α-cristobalite SiO2(101) with 4.9 single silanols per nm², reaction In-O-H* + Zr(NMe2)4 → In-O-Zr(NMe2)3* + HNMe2 (next cycle's ligand exchange; following O-H* + InMe3 → O-InMe2* + CH4 and then O-InMe2* + H2O → O-InMe(OH)* + CH4 and then O-InMe(OH)* + H2O → O-In(OH)2* + CH4; the grafted In is bonded to one O and one OH of the surface), 1.63 nm² cell; r2SCAN+rVV10 (remark: the starting surface has a lower form; charges from the smooth valence density); Bader charge of the reacting O atom at the transition state: -1.32 e; Bader charge of the reacting H atom at the transition state: 0.60 e; Bader charge of the reacting Zr atom at the transition state: 2.39 e; Bader charge of the reacting N atom at the transition state: -1.28 e
bare Re(0001), reaction H2O → OH* + H* (dissociative adsorption), 1.05 nm² cell; r2SCAN+rVV10; Bader charge of the reacting O atom at the transition state: -1.09 e; Bader charge of the reacting H atom at the transition state: 0.05 e